PBEsol gives neutral Sb_{In} (site 4 of 6) in Al2In6P7Sb (#160) (supercell size: 48 atoms, reference: pure elements) a formation enthalpy of 1.18 eV.
r2SCAN gives neutral Vac_{Ba} in ZnPdMgBa (#160) (supercell size: 32 atoms, reference: pure elements) a formation enthalpy of 2.37 eV.
r2SCAN+SOC gives neutral Vac_{Bi} in BiPt6Mg (#123) (supercell size: 32 atoms, reference: pure elements) (remark: doubtful: it includes the strain energy of another functional's geometry) a formation enthalpy of 1.14 eV.
r2SCAN+D3(BJ) gives neutral Vac_{Te} (next to 3 Pt) in PtTiTe4 (#164) (supercell size: 24 atoms, reference: pure elements) a formation enthalpy of 1.85 eV.
r2SCAN predicts that neutral Ga_{i} in Al4Ga3ZnCa2 (#115) (supercell size: 30 atoms, reference: pure elements) has a formation enthalpy of 2.29 eV.
SCAN+rVV10 gives a neutral Si vacancy in Ta3Si2 (P4/mbm) (30-atom cell, Si-rich) (remark: doubtful: it includes the strain energy of another functional's geometry) a formation enthalpy of 1.91 eV.
r2SCAN gives a neutral Se vacancy (site 3 of 3) in La6CuSe5 (C2/m) (36-atom cell, from the pure elements) a formation enthalpy of 5.14 eV.
PET-MAD-S 1.6 (machine-learned potential) predicts that a neutral Al vacancy in ZrNbAl4 (F-43m) (24-atom cell, from the pure elements) has a formation enthalpy of 1.42 eV.
optB88-vdW predicts that neutral Vac_{Sb} (site 5 of 5) in Ga5InAsSb5 (#156) (supercell size: 36 atoms, reference: pure elements) (remark: doubtful: it includes the strain energy of another functional's geometry) has a formation enthalpy of 0.83 eV.
LAK predicts that neutral Vac_{Si} (site 1 of 3) in Ge3Si3N8 (#9) (supercell size: 28 atoms, reference: pure elements) (remark: doubtful: it includes the strain energy of another functional's geometry) has a formation enthalpy of 11.68 eV.
PBEsol predicts that neutral Vac_{Os} in cubic Laves phase Os2Th (osmium-rich, 24 atoms/cell) has a formation enthalpy of 2.01 eV.
r2SCAN+D3(BJ) gives neutral Vac_{Sc} (site 2 of 2) in GaSc3Y2N6 (#12) (supercell size: 36 atoms, reference: pure elements) (remark: doubtful: it includes the strain energy of another functional's geometry) a formation enthalpy of 9.88 eV.